Simulation summary

compound, case, method, length of the newly formed Fe-O bond in the product [Å], length of the newly formed H-O bond in the product [Å]
α-cristobalite SiO2(101) with single silanols (one OH per surface Si) at 4.9 per nm², "reaction O-Fe(acac)2* + H2O → O-Fe(OH)(acac)* + Hacac (co-reactant's ligand exchange; following O-H* + Fe(acac)3 → O-Fe(acac)2* + Hacac; the grafted Fe is bonded to one O of the surface), 1.63 nm² cell", r2SCAN+rVV10, 1.88, 0.98